Compound	Space group	System	Method	Remark	E_vac − E_CBM [eV]	measured
AlN	-	(110) film, about 9 Å thick	GGA-PBEsol	-	3.53	-
ordered W0.5Mo0.5S0.5Te1.5	No. 12	free-standing 2D crystal, 1-layer	HSE06 hybrid DFT	doubtful	3.42	-
MgSiO3	No. 12	(100) slab, d_slab = 15.5 Å	GGA-PBEsol	-	3.29	-
NbVO5	No. 8	(010) slab, d_slab = 7.4 Å	RPBE	-	4.71	-
rock salt PbSe	-	(001) slab, d_slab = 6.2 Å	rSCAN	-	2.99	PbSe (Fm-3m): electron affinity = 4.2 eV
Cd3HgS2Se2	Cm	(010) surface, 6.5 Å film	GGA-PBE	-	4.25	-
ordered W0.5Mo0.5S2	No. 6	free-standing 2D crystal, 3-layer stack	PBE+D3(BJ)	doubtful	4.26	-
wurtzite InSb	No. 186	(11-20) slab, d_slab = 9.2 Å	GGA-PBEsol	-	3.79	InSb (cubic, F-43m): electron affinity = 4.59 eV
ordered Mg0.8Cd0.2Se	No. 160	(11-20) slab, d_slab = 4.3 Å	LAK	-	3.31	-
ordered Ge0.5Si0.5O2	No. 65	(010) slab, d_slab = 12.3 Å	WC	-	5.33	-
Ga3AlP2As2	Cm	(010) surface, 5.9 Å film	r2SCAN meta-GGA	-	4.96	-
Cu2InAlO4	R-3m	(11-20) surface, 7.7 Å film	RPBE+D3	-	3.91	-